First-principles data

## GeSiTi (space group No. 15), +1.5% uniaxial strain along [100]
PET-OMAD-S (machine-learned potential) results
energy relative to the unstrained structure: 2.450 meV/atom
uniaxial stress σ (positive in tension): 3.520 GPa